Calculated properties

GGA-PBE predicts that NiPdGe2(0 1 0) surface (P2_1/m, No. 11) (5.3 Å thick film) has a work function φ of 4.40 eV.
GGA-PBE predicts that a (10-10) film of SnCu (about 11 Å thick, with Al for the outermost Sn) has a work function φ of 4.13 eV.
GGA-PBEsol gives a (111) film of Ru (about 11 Å thick, with Au for the outermost Ru) a work function φ of 5.30 eV.
r²SCAN+SOC predicts that TiZrSi2(1 0 0) surface (Pmn2_1, No. 31) (5.5 Å thick film) has a work function φ of 3.87 eV.
r²SCAN predicts that VTiGe4(1 1 0) surface (F222, No. 22) (6.4 Å thick film) has a work function φ of 4.48 eV.
WC predicts that Sn4Pd(1 1 0) surface (Ccce, No. 68) (5.6 Å thick film) has a work function φ of 4.31 eV.
r²SCAN predicts that copper(II) selenide(1 1 0) surface (F-43m, No. 216) (5.7 Å thick film) has a work function φ of 5.82 eV.
GGA-PBEsol gives rocksalt indium nitride(1 1 0) surface (11.5 Å thick film) a work function φ of 4.50 eV.
GGA-PBE gives the (001) surface of PdNiSi2 (P21) (9.3 Å film) a work function φ of 4.52 eV.
LDA predicts that ullmannite nickel antimony sulfide(0 0 1) surface (5.9 Å thick film) has a work function φ of 4.78 eV.
GGA-PBEsol gives the (110) surface of CsCl-type LiPd (Pm-3m) (4.2 Å film) a work function φ of 3.93 eV.
r²SCAN predicts that nickel monosilicide(0 0 1) surface (Pmmn, No. 59) (14.0 Å thick film) has a work function φ of 4.61 eV. In the lab, NiSi (Pnma) shows a work function of 4.82 eV.
r²SCAN predicts that a (010)-oriented film of NiSi2P3 (~11 Å thick, indexed on the ordered crystal's axes, outermost P replaced by Sb) has a work function φ of 4.65 eV.
vdW-DF-cx gives CoRhV2Ge2(1 0 0) surface (Pmn2_1, No. 31) (3.7 Å thick film) a work function φ of 4.70 eV.
GGA-PBEsol gives a two-dimensional structure of Sn2VTaS8 a work function φ of 5.82 eV.
r²SCAN predicts that GST124(10-11) surface (R-3m, No. 166) (7.6 Å thick film) has a work function φ of 4.92 eV.
r²SCAN+SOC gives tetragonal tungsten disilicide(0 0 1) surface (I4/mmm, No. 139) (11.7 Å thick film) a work function φ of 4.60 eV. Experiment gives WSi2 (I4/mmm) a work function of 4.7 eV (approximate mid-value of reported values).
LDA gives AlNiCo2(1 0 0) surface (I4/mmm, No. 139) (7.0 Å thick film) a work function φ of 4.92 eV.
GGA-PBEsol predicts that NbZrTa2HfC5(0 1 0) surface (Imm2, No. 44) (4.5 Å thick film) has a work function φ of 3.34 eV.
r²SCAN predicts that ZnCuSe2(11-20) surface (R3m, No. 160) (3.9 Å thick film) has a work function φ of 5.96 eV.
GGA-PBE gives the (010) surface of CoTe2 (Pnnm) (12.4 Å film) a work function φ of 4.68 eV.
GGA-PBE predicts that IrRhO4(0 1 0) surface (Cmmm, No. 65) (9.7 Å thick film) has a work function φ of 6.22 eV.
r²SCAN gives the (100) surface of PtCu2 (I4/mmm) (4.1 Å film) (remark: doubtful: the cell's symmetry or starting geometry may have kept it from a lower structure) a work function φ of 4.94 eV.
GGA-PBE gives MoWC2(10-10) surface (P-3m1, No. 164) (5.1 Å thick film) a work function φ of 4.59 eV.
r²SCAN gives Heusler MnCo2Si(1 1 0) surface (Fm-3m, No. 225) (3.9 Å thick film) (remark: doubtful) a work function φ of 4.57 eV.
GGA-PBE gives NbTaN(1 0 0) surface (P4/nmm, No. 129) (6.3 Å thick film) a work function φ of 3.62 eV.
PBE+D3 predicts that tin triphosphide(10-11) surface (R-3m, No. 166) (16.3 Å thick film) has a work function φ of 4.38 eV.
GGA-PBE predicts that the (110) surface of wilkmanite (Ni3Se4) (C2/m) (6.9 Å film) has a work function φ of 4.99 eV.
GGA-PBEsol gives AlCo2Ir(0 1 0) surface (Immm, No. 71) (8.2 Å thick film) a work function φ of 4.88 eV.
rev-vdW-DF2 predicts that Nb2CP(11-20) surface (P6_3/mmc, No. 194) (4.9 Å thick film) has a work function φ of 4.57 eV.
PBE+D3 gives B2 AuMg(1 1 0) surface (20.8 Å thick film) a work function φ of 4.16 eV.
GGA-PBEsol predicts that the (11-20) surface of HfWVC3 (P3m1) (9.4 Å film) has a work function φ of 4.16 eV.